{"compound": "As4S6", "space_group": "Fd-3m, no. 227", "system": "P_S defect", "method": "the study of a defect (r2SCAN+rVV10, along one configuration coordinate)", "room-temperature linewidth of the acceptor emission band [eV]": 0.41, "Huang-Rhys factor of the defect": 29.5}
{"compound": "MgHfGe3O9", "space_group": "P-1, no. 2", "method": "r²SCAN", "mean atomic volume [Å³/atom]": 10}
{"compound": "Mg14GeTe16", "space_group": "Cmm2, no. 35", "system": "Ag_i defect", "method": "r2SCAN+rVV10", "remark": "in a cell of 31 atoms", "V(host + one Ag atom) − V(host) [Å³]": 23.8}
{"compound": "Li2HgSn2F12", "space_group": "Cmm2, no. 35", "system": "(010) facet", "method": "r2SCAN+rVV10", "surface energy per unit area [J/m^2]": 0.4}
{"compound": "YPaO4", "space_group": "C2/m, no. 12", "method": "a fit to the RPA's screening (on r2SCAN's bands)", "screening wave vector [Å⁻¹]": 1.46}
{"compound": "Ba2SiS4", "space_group": "P21/m, no. 11", "method": "DD-RSH-CAM with spin-orbit coupling", "theoretical DD-RSH-CAM minimum direct gap minus fundamental gap [eV]": 0.03}
{"compound": "Li2Ca3Mg2Al2N6", "space_group": "P21/c, no. 14", "method": "r2SCAN+rVV10", "mean atomic volume [Å³/atom]": 12}
{"compound": "Be2Ge2AsP3", "space_group": "C2, no. 5", "system": "Si_P defect", "method": "the study of a defect (r2SCAN, against HSE06's band edges)", "defect formation energy at mid-gap under the most favorable growth conditions [eV]": 1.54}
{"compound": "Nb5C2", "space_group": "C2/c", "method": "r²SCAN", "E_form [eV atom⁻¹]": -0.4}
{"compound": "HfNF", "space_group": "P4/mmm, no. 123", "system": "face: (0 0 1)", "method": "r2SCAN+rVV10", "mean surface energy of the equilibrium morphology [J/m^2]": 1.43, "dominant facet family's share of the equilibrium crystal shape (ECS) area [%]": 41, "Wulff shape flatness": 1.22, "elongation of the Wulff shape": 1, "sphericity of the equilibrium crystal shape": 0.91, "formation energy ΔEf for a 5 nm crystallite [eV atom⁻¹]": -2.602}
{"compound": "CaPb2CdTe2O12", "space_group": "P-3, no. 147", "system": "(0001) facet", "method": "r2SCAN+rVV10", "semilocal ionization energy [eV]": 6.38, "EA (semi-local DFT) [eV]": 4.66}
{"compound": "Li2MgCl4", "space_group": "Imma, no. 74", "method": "r2SCAN+rVV10", "mean atomic volume [Å³/atom]": 20}